Formula  Space group  System  Functional  Cleavage energy Ecl [J m-2]
LiAuI4 (lithium gold iodide)  P21/c  ultrathin sheet, 2L  MACE-MPA-0+D3(BJ) (machine-learned potential)  0.3